Simulation summary

AlCa5 [C2/m, no. 12]
functional: r2SCAN
B/G ratio: 1.60
longitudinal sound velocity vL: 4.70 km s⁻¹
shear-wave speed cs: 2.74 km s⁻¹
mean sound velocity vm: 3.04 km s⁻¹
ΘD: 272 K
lower limit of lattice thermal conductivity: 0.51 W m-1 K-1

AlKRb2F6 [Fm-3m, no. 225]
functional: r2SCAN
mean atomic volume: 16 Å³/atom

SnZnLi2O4 [Pc, no. 7]
functional: r2SCAN
energy above the convex hull: 69 meV atom⁻¹
cohesion energy: 4.29 eV atom⁻¹
calculated density: 4.62 g/cc
spin-orbit-corrected formation energy per atom: -1.883 eV atom⁻¹

PuTlRb2Cl6 [P21/c, no. 14]
functional: r2SCAN+rVV10
shortest Pu–Cl distance: 2.70 angstrom
shortest Tl–Cl distance: 3.10 angstrom
shortest Rb–Cl distance: 3.23 angstrom